DFT results

Q: What does PBEsol ΔSCF on r2SCAN+rVV10 geometries give for a surface O atom (bonded to H and Al, and to Mo of the adsorbate; 0.5 Å below the adsorbate-free surface's top heavy atom) beside reacted Mo(NMe2)4 (turned into C8H25MoN4 (with H from the slab, on O)) on amorphous Al2O3 bearing 7.2 OH groups per square nanometer (surface coverage 0.90 nm⁻²) (remark: its lab check passed, but had no case like this; one small patch, and a learned potential made the glass; the surface is metastable, as it has a lower form; other products may be lower)?
A: The BE(O 1s) relative to E_vac of the surface prior to adsorption (single-line experimental calibration) is 536.83 eV and the O 1s chemical shift referenced to the substrate's own O 1s line is 0.78 eV.